Computed values

Compound & Space group & Case & Method & Result & expt. \\
\hline
Ti$_{8}$NbVCo$_{2}$ & I4/mmm & - & GGA-PBEsol & lattice constant a 4.310 Å; lattice constant c 19.21 Å; density 6.001 g/cm³; mean distance to the nearest neighbour 2.634 Å; shortest distance from Co to its first shell of neighbours 2.569 Å; longest distance from Co to its first shell of neighbours 2.589 Å & - \\
Ti$_{3}$Ir$_{2}$NiAl$_{3}$ & P$\bar{6}$2m & - & r²SCAN & lattice constant a 7.112 Å; lattice constant c 3.020 Å; density 8.380 g/cm³; mean distance to the nearest neighbour 2.547 Å & - \\
BaPdO$_{3}$ & C2/m & - & r²SCAN & lattice constant a 10.01 Å; lattice constant b 5.702 Å; lattice constant c 5.317 Å; density 6.486 g/cm³; mean distance to the nearest neighbour 2.158 Å; β of the conventional cell 100.2 ° & - \\
alpha-molybdenum ditelluride & - & +1% strain applied along the [0001] axis & r2SCAN+rVV10 & lattice constant a 3.540 Å; lattice constant c 14.31 Å; density 7.507 g/cm³; mean distance to the nearest neighbour 2.721 Å; shortest distance from Te to its first shell of neighbours 2.721 Å; longest distance from Te to its first shell of neighbours 2.721 Å & unstrained MoTe2 (2H, P63/mmc): a = 3.519, c = 13.964 Å (slightly Te-deficient, MoTe2-x with x 0.01 to 0.1); unstrained MoTe2 (hexagonal, P63/mmc): density 7.78 g/cm³ (powder, theoretical density from lattice constants) \\